{"formula": "methylated amorphous SiO2 (a model of SiOCH), with 2.8 Si-CH3 and 1.4 OH per nm²", "case": "reaction [C8H17O3P]H* + Ru(EtCp)2 → [C8H17O3P]Ru(EtCp)* + EtCpH (Ru(EtCp)2 = bis(ethylcyclopentadienyl)ruthenium) at a full inhibitor layer of octylphosphonic acid (bound by OctPO3H2 + OH* → PC8H18O3* + H2O; 0.7 per nm²), 1.45 nm² cell, gas at 10 Pa", "xc": "transition-state theory on rev-vdW-DF2//r²SCAN+rVV10", "remark": "not checked against measurements; an unconfirmed saddle; one patch of a glass that a learned potential made; the product can fall back, so it assumes a further step that takes 1 s; the separated products may be too high; the slab may have a lower form; with estimated vibrations", "log10 of the net rate per site in s⁻¹, ignoring competing reactions (150 °C)": -17.8, "log10 of the net rate per site in s⁻¹, ignoring competing reactions (250 °C)": -13.8, "log10 of the net rate per site in s⁻¹, ignoring competing reactions (350 °C)": -11.0}
{"formula": "amorphous Si3N4 with 4.3 NH2 and 4.3 NH per nm²", "case": "reaction [C5H7O2]* + MoCl5 → Cl* + [C5H7O2]MoCl4 at a full inhibitor layer of acetylacetone (enol) (bound by Hacac + NH2* → C5H7O2* + NH3; 3.4 per nm²), less one molecule per cell,, 1.16 nm² cell, gas at 10 Pa", "xc": "transition-state theory on r²SCAN+rVV10", "remark": "not checked against measurements; its edge-sharing tetrahedra may be unusually reactive; one patch of a glass that a learned potential made; the slab has a lower form; with estimated vibrations", "log10 of the net rate per site in s⁻¹, ignoring competing reactions (250 °C)": -19.9, "log10 of the net rate per site in s⁻¹, ignoring competing reactions (400 °C)": -15.9, "log10 of the net rate per site in s⁻¹, ignoring competing reactions (550 °C)": -13.3}
{"formula": "W(110)-(2×1)-O (0.5 ML, threefold hollow sites)", "case": "reaction BuSH → SBu* + H* (by S-H scission, with the H going to the surface's O; BuSH = butanethiol), 1.13 nm² cell, gas at 10 Pa", "xc": "transition-state theory on r²SCAN+rVV10", "remark": "this method missed its lab check on sticking probabilities; the product can fall back, so it assumes a further step that takes 1 s; with estimated vibrations", "log10 of the net rate per site in s⁻¹, ignoring competing reactions (150 °C)": 3.1, "log10 of the net rate per site in s⁻¹, ignoring competing reactions (250 °C)": 1.4, "log10 of the net rate per site in s⁻¹, ignoring competing reactions (350 °C)": -1.0, "log10 of the net rate per site in s⁻¹, ignoring competing reactions (450 °C)": -2.7}
{"formula": "clean Ru(0001) surface", "case": "reaction EtSH → C2H5S* + H* (EtSH = ethanethiol), 1.01 nm² cell, gas at 10 Pa", "xc": "transition-state theory on optB88-vdW//r²SCAN+rVV10", "remark": "r2SCAN+rVV10 missed its lab check on sticking probabilities", "log10 of the net rate per site in s⁻¹, ignoring competing reactions (150 °C)": 4.5, "log10 of the net rate per site in s⁻¹, ignoring competing reactions (250 °C)": 4.5, "log10 of the net rate per site in s⁻¹, ignoring competing reactions (350 °C)": 4.4, "log10 of the net rate per site in s⁻¹, ignoring competing reactions (450 °C)": 4.4}
{"formula": "amorphous HfO2 surface with an OH density of 6.7 nm⁻²", "case": "reaction MoO2Cl2 → MoO2Cl* + Cl* at a full inhibitor layer of trimethoxy(propyl)silane (bound by Si(nPr)(OMe)3 + H* → SiC5H13O2* + CH4O; 2.5 per nm²), 1.19 nm² cell, gas at 10 Pa", "xc": "transition-state theory on optB88-vdW//r²SCAN+rVV10", "remark": "not checked against measurements; from a constrained structure, not a true saddle; in the adsorbed product the ligand only bridges to the surface; one patch of a glass that a learned potential made; the product can fall back, so it assumes a further step that takes 1 s; the top may be a constrained point on the way into the layer; with estimated vibrations", "log10 of the net rate per site in s⁻¹, ignoring competing reactions (250 °C)": -3.7, "log10 of the net rate per site in s⁻¹, ignoring competing reactions (400 °C)": -5.9, "log10 of the net rate per site in s⁻¹, ignoring competing reactions (550 °C)": -7.3}